| Formula | Space group | Method | Result |
|---|---|---|---|
| SrCaPd2Ga2 | P-3m1 | r2SCAN | 4d orbital population per Pd atom (occupied states) 9.4; EF-referenced center of mass of the occupied Pd 4d partial DOS -3.19 eV; 4s orbital population per Ga atom (occupied states) 1.5; EF-referenced center of mass of the occupied Ga 4s partial DOS -6.30 eV; 4p orbital population per Ga atom (occupied states) 2.4; EF-referenced center of mass of the occupied Ga 4p partial DOS -2.19 eV |
| Cs2TlScS4 | Fddd | r2SCAN+rVV10 | 3p orbital population per S atom (occupied states) 4.8; centroid of the occupied S 3p PDOS (E_VBM = 0) -1.08 eV |
| Rb2K3TlBr6 | C2/m | r2SCAN+rVV10 | 6p orbital population per Tl atom (occupied states) 0.8; 4p orbital population per Br atom (occupied states) 5.7; centroid of the occupied Br 4p PDOS (E_VBM = 0) -1.14 eV |
| Cs2RbHg2F7 | I4/mmm | r2SCAN | 2p orbital population per F atom (occupied states) 5.8; centroid of the occupied F 2p PDOS (E_VBM = 0) -2.57 eV |
| La3LuBeS7 | P63 | r2SCAN | 5d orbital population per La atom (occupied states) 1.7; 4f orbital population per La atom (occupied states) 0.2; centroid of the occupied La 4f PDOS (E_VBM = 0) -1.30 eV; 5d orbital population per Lu atom (occupied states) 2.1; 4f orbital population per Lu atom (occupied states) 14; centroid of the occupied Lu 4f PDOS (E_VBM = 0) -3.94 eV |
| C2H12F6N2Si | C2/c | r2SCAN+rVV10 | 2p orbital population per C atom (occupied states) 3.2; centroid of the occupied C 2p PDOS (E_VBM = 0) -2.63 eV; 2p orbital population per F atom (occupied states) 5.7; centroid of the occupied F 2p PDOS (E_VBM = 0) -1.76 eV |
| Rb2TiW3O12 | C2 | r2SCAN | 4p orbital population per Rb atom (occupied states) 6.0; centroid of the occupied Rb 4p PDOS (E_VBM = 0) -8.89 eV; 3d orbital population per Ti atom (occupied states) 1.9; centroid of the occupied Ti 3d PDOS (E_VBM = 0) -2.85 eV; 5d orbital population per W atom (occupied states) 3.1; centroid of the occupied W 5d PDOS (E_VBM = 0) -4.10 eV |
| Hf4Ti2In3N3 | C2/c | r2SCAN | 5d orbital population per Hf atom (occupied states) 2.8; EF-referenced center of mass of the occupied Hf 5d partial DOS -3.14 eV; 3d orbital population per Ti atom (occupied states) 2.7; EF-referenced center of mass of the occupied Ti 3d partial DOS -2.30 eV; 5s orbital population per In atom (occupied states) 1.1; EF-referenced center of mass of the occupied In 5s partial DOS -6.02 eV |